* K2Ag2ThS4 (space group No. 12): DFT-PBEsol wavenumber of the lowest-lying optical phonon at the Brillouin zone centre (negative if imaginary) 61.95 cm^-1, one-third of the trace of the high-frequency dielectric tensor 5.655, long-wavelength index of refraction (isotropic average) 2.378
* Hf3TaBi2P2 (space group No. 156): PET-OMAD-S (machine-learned potential) bulk modulus 124 GPa
* Hg4Zn3Se2Te5 (space group No. 160), (11-20) plane strained biaxially by +1.6%: DFT-r2SCAN cell parameter a 4.459 angstrom, cell parameter along the c axis 77.49 angstrom, volumetric mass density 6.804 g cm⁻³, average nearest-neighbour interatomic distance 2.672 angstrom, distance from tellurium to the closest atom in its first coordination shell 2.660 angstrom, largest Te–ligand distance in the first coordination shell 2.855 angstrom
* InGaBi2 (space group I-42d): PET-MAD-S 1.6 (machine-learned potential) wavenumber of the lowest-lying optical phonon at the Brillouin zone centre (negative if imaginary) 35.44 cm^-1
* In3Ga2Al2P7 (space group No. 119), cell parameters taken from In3Ga2Al2As7: DD-PBE0+SOC calculated energy gap 1.20 eV
* Ti2Sn2PtS10 (space group No. 164): DFT-PBEsol (remark: doubtful: the gap is so narrow that the bands may be inverted) mh* (harmonic average over directions) 1.212 mₑ
* chalcopyrite zinc germanium phosphide: DFT (LDA) wavenumber of the lowest-lying optical phonon at the Brillouin zone centre (negative if imaginary) 99.53 cm^-1
* Sr2Au (space group No. 58): MS-PBEl density of electronic states g(E) within roughly 0.2 eV on either side of the Fermi level 0.604 states/eV per atom
* TiPd2In (space group No. 225): DFT-PBEsol (remark: without LO-TO splitting) maximum zone-center phonon frequency (no LO-TO splitting) 186 cm^-1
* MgPb2SnTe3S (space group Pm): DFT-r2SCAN E_form -0.60 eV/atom
* Ti4Al3 (space group No. 191): DFT (LDA) E_form -0.37 eV/atom
* Ba2CaSiO (space group No. 12): HLE16 (remark: doubtful: the gap is so narrow that the bands may be inverted) conduction-band effective mass 0.44 mₑ
* In2GaAs2Sb (space group P3m1), +1.6% uniaxial strain along [0001]: DFT-PBEsol cell volume per atom 28.6 Å³/atom
* Sr2ZnSi (space group No. 38): MS2 cell volume per atom 29.6 Å³/atom
* KNa2MgH5 (space group Immm): r2SCAN+D4 conduction-band effective mass 0.54 mₑ
* Ca5B3O9F (space group No. 8), uniaxial strain ∥ [010]: +0.75%: DFT-r2SCAN largest F–ligand distance in the first coordination shell 2.460 angstrom, average lateral strain -0.196 %